h-boron nitride was studied in r²SCAN+rVV10, where its lattice thermal conductivity in its best direction at 300 K by the Boltzmann equation in r2SCAN equals 286.99 W/(m K).